| Crystal | Symmetry | System | Functional | Remark | Result |
|---|---|---|---|---|---|
| wurtzite AlN with Sc on 33.3% of the cation sites | - | (0001) film at -2% biaxial strain, one quasi-random Al32Sc16N48 cell | DFT-LDA | the same calculation in r2SCAN+rVV10 missed its lab check | optical permittivity perpendicular to c 5.34; optical permittivity along c 5.59 |
| monoclinic HfO2 | P21/c | hafnium-site lutetium (Lu_Hf), net spin 1 μB at charge 0 and 0 μB at charge -1 | HSE06 + one-dimensional multiphonon theory | the same atoms are lower as another defect; the host also self-traps holes; from an extrapolated curve; near or past the s-wave limit, so it only shows fast capture; such values missed their lab check badly, and real capture can be far faster | direct multiphonon capture cross-section at 300 K (hole capture at charge -1) 2.7e-13 cm²; direct multiphonon capture cross-section at 150 K (hole capture at charge -1) 3e-13 cm²; direct multiphonon capture cross-section at 450 K (hole capture at charge -1) 2.5e-13 cm²; direct multiphonon capture coefficient at 300 K (hole capture at charge -1) 1.8e-06 cm³/s; activation energy of the capture cross-section near 300 K (hole capture at charge -1) 0.00 eV |
| bare Co(0001) | - | HfCl4 adsorbed on a full inhibitor layer of 3-hexyne (bound by hexyne → C6H9* + ½ H2; 3.4 per nm²), less one molecule per cell,, 1.47 nm² cell | transition-state theory on rev-vdW-DF2//r²SCAN+rVV10 | not checked against measurements; with estimated vibrations | Arrhenius activation energy of molecular desorption (250 °C) 0.44 eV; log10 of the rate constant of molecular desorption in s⁻¹ (150 °C) 11.2; log10 of the rate constant of molecular desorption in s⁻¹ (250 °C) 12.2; log10 of the rate constant of molecular desorption in s⁻¹ (350 °C) 12.9 |
| methylated amorphous SiO2 (a model of SiOCH), with 2.8 Si-CH3 and 1.4 OH per nm², carrying the product of O-H* + MoF6 → O-MoF5* + HF | - | reaction MoF5* + H2 → MoHF4* + HF, 1.45 nm² cell, gas at 10 Pa | transition-state theory on rev-vdW-DF2//r²SCAN+rVV10 | not checked against measurements; one patch of a glass that a learned potential made; the slab may have a lower form | Arrhenius activation energy of the reaction from the adsorbed state (250 °C) 1.60 eV; log10 of the rate constant of the reaction from the adsorbed state in s⁻¹ (250 °C) -5.8; log10 of the reverse rate constant in s⁻¹ (250 °C) 7.6; Arrhenius activation energy of desorption of the gaseous product (250 °C) 0.39 eV; log10 of the rate constant of desorption of the gaseous product in s⁻¹ (250 °C) 12.1; log10 of the reaction probability per collision (250 °C) -18.0 |
| a-InGaZnO4 at a low density of 5.24 g/cm³ | - | O atom (bonded to 2 In and 1 Zn; 3.94 Å from the defect) at an O vacancy (charge 0; the missing O was bonded to 3 In and 1 Zn; nearest metals In at 1.5 Å, In at 2.0 Å, Zn at 2.8 Å, In at 2.8 Å and In at 3.3 Å) | r²SCAN | such values missed their lab check; a learned potential made the glass | quadrupole coupling C_Q of ¹⁷O 4.23 MHz; field-gradient asymmetry η 0.42 |
| WCp2 adsorbed on W(110) | - | - | optB88-vdW//rev-vdW-DF2 | the same calculation in rev-vdW-DF2 missed its lab check | formation energy (against W(s), CH4(g) and H2(g)) 8.48 eV |
| gas-phase reaction SiH3(NEtMe) → SiH4 + MeN=CHMe | - | - | transition-state theory on ωB97M-V//PBE0-D3(BJ) | not checked against measurements | log10 of the high-pressure rate constant in s⁻¹ (200 °C) -20.3; log10 of the high-pressure rate constant in s⁻¹ (300 °C) -14.4; log10 of the high-pressure rate constant in s⁻¹ (400 °C) -10.2 |
| Ru(dmpd)2 adsorbed on Ru(10-11) | - | dmpd: 2,4-dimethylpentadienyl | detailed balance with unit sticking on rev-vdW-DF2 | this method missed its lab check on binding energies | log10 of the desorption rate constant in s⁻¹ (200 °C) 3.2; log10 of the desorption rate constant in s⁻¹ (300 °C) 5.6; log10 of the desorption rate constant in s⁻¹ (400 °C) 7.3 |
| unsupported (-111) nanosheet comprising 5 cationic layers of m-ZrO2 (P21/c) | - | with 1 × (3 O replaced by 2 N) on each face per 44 Å² cell | r²SCAN+rVV10 | not checked against measurements | surface stress along the cell's 6.76 Å edge (positive if tensile) 1.33 N/m; surface stress perpendicular to the cell's 6.76 Å edge (positive if tensile) 4.05 N/m; magnitude of the shear surface stress along the cell's 6.76 Å edge 0.03 N/m |
| Heusler LiIrGa2 | - | - | r²SCAN+SOC | not checked against measurements | squared Drude plasma energy 50.8 eV² |
| neutral H atom interacting with a neutral Ir atom in vacuum | - | lowest electronic state found, relative to the separate atoms | scalar-relativistic MP2 | not checked against measurements; lacks spin-orbit coupling, which matters here | interaction energy (0.45 Å apart) 179.3 eV; interaction energy (0.5 Å apart) 130.4 eV; interaction energy (0.6 Å apart) 70.66 eV; interaction energy (0.7 Å apart) 38.88 eV; interaction energy (0.8 Å apart) 21.06 eV; interaction energy (0.9 Å apart) 10.66 eV |
| Mg-Ta co-doped wurtzite AlN with 25% Mg and 12.5% Ta on the cation sites | - | stress-free, one quasi-random Al30Mg12Ta6N48 cell | r²SCAN+rVV10 | - | mean Born effective charge of N (perpendicular to c) -2.57 e; mean Born effective charge of N (along c) -2.77 e |
| the gas-phase reaction CH3C(CH2)NC(CH3)NC(CH3)CH3 → CH3C(CH2)NCNC(CH3)CH3 + CH3 | - | - | rev-vdW-DF2//PBE0-D3(BJ) | not checked against measurements | reaction enthalpy at 298 K 316.4 kJ/mol |
| hydroxylated (0001) face of hexagonal wurtzite ZnO with OH in bridging positions at 5.6 groups per nm² | - | reaction O-H* + RuO4 → O-RuO3(OH)*, 1.08 nm² cell, gas at 10 Pa | transition-state theory on rev-vdW-DF2//r²SCAN+rVV10 | this method missed its lab check on sticking probabilities; a higher saddle may lie on the way; includes a rearrangement of the surface; other bonds change too; the path was followed in a higher electronic state; the polar slab has an unscreened field; the product can fall back, so it assumes a further step that takes 1 s | log10 of the net rate per site in s⁻¹, ignoring competing reactions (150 °C) -3.9; log10 of the net rate per site in s⁻¹, ignoring competing reactions (250 °C) -5.5; log10 of the net rate per site in s⁻¹, ignoring competing reactions (350 °C) -6.6; log10 of the net rate per site in s⁻¹, ignoring competing reactions (450 °C) -7.4 |
| amorphous indium gallium zinc oxide with an atomic ratio of In:Ga:Zn = 4:2:3 | - | O atom (bonded to 2 In, 1 Ga and 1 Zn; 2.75 Å from the defect) at interstitial H (charge +1; as a hydroxyl; nearest metals In at 2.6 Å, In at 2.6 Å, In at 2.7 Å, Ga at 2.8 Å and In at 3.0 Å) | r²SCAN | not checked against measurements; a learned potential made the glass; without the cell's charged background, about 0.2 eV higher per unit of positive charge; with the core hole its sign may differ | initial-state O 1s binding-energy shift (relative to its element's mean in the defect-free film) 0.03 eV; initial-state O 1s binding-energy shift (relative to the same atom without the defect) 0.15 eV |
| SiH2I2 on Ni-terminated δ-Ni2Si(100), axes b < a < c | - | - | r²SCAN+rVV10//rev-vdW-DF2 | the same calculation in rev-vdW-DF2 missed its lab check on binding energies; an adsorbate has partly split; some starts fell apart, so it may be short-lived | harmonic free energy of adsorption at 10 Pa (200 °C) -1.51 eV; harmonic free energy of adsorption at 10 Pa (300 °C) -1.23 eV; harmonic free energy of adsorption at 10 Pa (400 °C) -0.96 eV |
| the gas-phase ion-pair formation e⁻ + MnF → Mn⁺ + F⁻ + e⁻ | - | - | CCSD(T)//ωB97X-D3(BJ) | not checked against measurements | thermochemical threshold energy at 0 K 8.67 eV |
| SiH2(NEt2)2 adsorbed on Mo(110), with half a layer of O in threefold hollows (2×1) | - | coverage 0.55 per nm², intact | rev-vdW-DF2 | not checked against measurements; at best metastable, as a reacted form is lower in r2SCAN+rVV10 | adsorption energy (negative if bound) -1.26 eV |
| InP | F-43m | in tension along [100], other stresses relaxed | r²SCAN | - | transverse strain (along [010], at 1% tensile strain) -0.4 %; transverse strain (along [010], at 2.5% tensile strain) -0.9 %; transverse strain (along [010], at 5% tensile strain) -1.7 %; transverse strain (along [010], at 7.5% tensile strain) -2.4 %; transverse strain (along [010], at 10% tensile strain) -3.1 %; transverse strain (along [010], at 12.5% tensile strain) -3.7 % |
| supported Cu_5 cluster on bare TiN(111), Ti-terminated | - | unreacted with the surface | GGA-PBEsol | the same calculation in r2SCAN+rVV10 missed its lab check; a larger cell may hold a lower, longer shape; the slab's magnetism may be an artefact | energy of the heaped or upright form less the flat-lying form 1.26 eV |
| interstitial Cl in amorphous In-Ga-Zn oxide (In:Ga:Zn = 1:3:6) | - | at a site where it rests at charge -1 as a chloride ion, with Cl bonded to Ga at 2.49 Å, Zn at 2.53 Å, Zn at 2.70 Å, Fermi level at the conduction band minimum, against ½Cl2 | r²SCAN | a learned potential made the glass; not checked against measurements; one site in one model | formation energy (charge -1) -1.08 eV |
| amorphous indium gallium zinc oxide with an atomic ratio of In:Ga:Zn = 2:1:1 | - | O atom (bonded to 3 In; 3.95 Å from the defect) at an O vacancy (charge 0; the missing O was bonded to 3 In and 1 Zn; nearest metals In at 1.8 Å, In at 2.0 Å, Zn at 2.1 Å, In at 2.6 Å and Ga at 3.3 Å) | HSE06 on r²SCAN geometries | such values missed their lab check; a learned potential made the glass | quadrupole coupling C_Q of ¹⁷O 4.65 MHz |
| polar orthorhombic (Pca21) HfO2 with Ti on 6.25% of the cation sites | - | (111) film at +1% biaxial strain, one quasi-random Hf30Ti2O64 cell, uniform polarization reversal through the tetragonal structure | r²SCAN+rVV10 | the tetragonal structure is distorted | volume per cation site (at the transition state) 33.24 Å³; calculated band gap (at the transition state) 3.63 eV |
| ferroelectric LiNbO3 | R3c | Y on Nb's site | HSE | the host's gap is unsure | transition level above valence band (+4/+2) 1.23 eV; transition level below conduction band (+4/+2) 4.00 eV; transition level above valence band (+2/-2) 1.46 eV; transition level below conduction band (+2/-2) 3.77 eV |
| the gas-phase dissociation WO → W + O | - | - | B2GP-PLYP-D3(BJ)//ωB97X-D3(BJ) | not checked against measurements; includes a large, rough spin-orbit shift; a ground state's spin is unsure | bond dissociation energy at 0 K 7.63 eV |
| V_O defect in the interface region of Si4O5N2 on Si(001) | - | 0.3 Å into the amorphous Si4O5N2 from interface 1, total charge 0, reaction: Si-Si + H2O → Si-OH + H-Si | RPBE | one path at one site in one model; an end point may not be fully relaxed; more than one step, with one saddle converged; the path dips below its end; not checked against measurements | reverse barrier 0.81 eV |
| interstitial hydrogen in amorphous indium gallium zinc oxide (In:Ga:Zn = 3:1:2) | - | 168-atom sample no. 2 | HSE | a learned potential made the glass; not checked against measurements; the RPA puts such levels lower in energy | transition level below conduction band (+1/-1, between each charge's most stable site, counting only the hydride at -1) -1.04 eV; transition level below conduction band (+1/-1, between each charge's most stable site) -0.85 eV |
| gaseous AlH(NEt2) | - | name: (diethylamido)hydridoaluminium | r²SCAN-D4//ωB97X-D3(BJ) | not checked against measurements | vertical ionization energy 7.33 eV; adiabatic ionization energy 6.17 eV; vertical electron affinity 0.42 eV; adiabatic electron affinity 0.93 eV; anion vertical detachment energy 1.20 eV |
| the reaction SiHCH3* → CH3* + SiH* on Si-terminated NbSi2(10-12) | - | - | rev-vdW-DF2 | - | C-Si distance in the transition state (breaking bond) 2.14 Å; magnitude of the transition state's imaginary frequency (rigid slab) 226 cm-1; net Bader charge on the adsorbate in the transition state -0.39 e; zero-point correction to the forward barrier -0.02 eV |
| anatase TiO2 | - | titanium-site germanium (Ge_Ti), in its lowest form at each charge | r²SCAN | not checked against measurements | relaxation volume (charge 0) -2.5 Å³; slope of the formation energy with tensile biaxial strain in the (001) plane (charge 0) 40 meV/%; slope of the formation energy with tensile strain under uniaxial stress along [100] (charge 0) 16 meV/% |
| CN adsorbed on Sc/Si-terminated ScSi(010) (axes c < a < b) | - | - | rev-vdW-DF2 | the program warned about an electronic state | shortest bond from adsorbate C to surface Sc 2.36 Å; shortest bond from adsorbate N to surface Sc 2.25 Å; C-N bond length within the adsorbate 1.18 Å |
| hydrogenated amorphous silicon nitride (SiN:H) with 20% H (modelled as Si44N62H26) | - | reaction Si-H + CH3OH → Si-OCH3 + H2 of one molecule with one Si-H bond, at one 1.47 Å bond picked as typical, with the attacked Si bonded to H at 1.47, N at 1.69, N at 1.70 and N at 1.71 Å, and the leaving H to 1 Si | rev-vdW-DF2 on r²SCAN+rVV10 geometries | the same calculation in r2SCAN+rVV10 missed its lab check on reaction energies; the glass is a bond-switching model | reaction energy (from the free gas and the empty glass, with the by-product removed to the gas, negative if favourable) -0.30 eV |